Simulation summary

At the r2SCAN level, S substituting for Se in Ca4SeTe3 (Cmmm) (1 in 4) shows a substitution energy of -0.06 eV.